Simulation summary

PtPdTe3Se, point defect V_Te⁰ (site 1 of 3) in a sheet, 24-atom cell by vdW-DF-C09 => mean density of states in a window of roughly ±0.4 eV centred on EF 0.498 states/eV per atom
LaAu4Ga3 [P4/mmm] by DFT-PBEsol => mean density of states in a window of roughly ±0.4 eV centred on EF 0.439 states/eV per atom